First-principles data

We ran LAK on r2SCAN geometries on an O atom (bonded to 1 Ga and 3 Zn; 2.65 Å from the defect) at interstitial H (charge -1; as H on metal; nearest metals In at 1.8 Å, Zn at 2.0 Å, Ga at 2.7 Å, In at 2.8 Å and Zn at 2.9 Å) in amorphous multicomponent oxide with In, Ga and Zn cations in a mole ratio of 3:1:2 (remark: such values missed their lab check; a learned potential made the glass; usually not the lowest form at this charge; includes a lasting rearrangement of the glass) and found that its quadrupole coupling C_Q of ¹⁷O is 3.78 MHz.